Calculated properties

r2SCAN ΔSCF on r2SCAN+rVV10 geometries predicts that a surface Ru atom (bonded to 6 Al and 4 Ru, and to C and Ga of the adsorbate; 0.2 Å above the adsorbate-free surface's top heavy atom) beside reacted GaMe3 (split into CH3Ga (on Ru), CH3 (on Ru) and CH3 (on Al and Ru)) on clean RuAl(110) (coverage 1.00 per nm²) (remark: its lab check passed, but had no case like this; other products may be lower) has a ruthenium 3d5/2 core-electron binding energy shift (ΔCEBE) from the same level in the substrate of 0.34 eV, an initial-state term of ΔE$_{B}$(Ru 3d5/2) relative to the substrate line of 0.33 eV and a Ru 3d5/2 core-level shift from the substrate line (final-state part only) of 0.01 eV.